First-principles data

amorphous In-Ga-O with In:Ga = 2:1, H atom (neighbours Ga at 1.75 Å (which has 4 O), In at 2.02 Å (5 O), In at 2.17 Å (5 O); nearest O at 2.45 and 2.57 Å) at an O vacancy holding one H (charge +1; as H on metal; the missing O was bonded to 2 In and 2 Ga; nearest metals Ga at 2.0 Å, In at 2.0 Å, In at 2.2 Å, Ga at 2.5 Å and Ga at 3.7 Å) by HSE06 on r²SCAN geometries (remark: such values missed their lab check, which had only other elements; a learned potential made the glass) -> ²H NMR quadrupolar coupling parameter C_Q -0.041 MHz, ηQ 0.28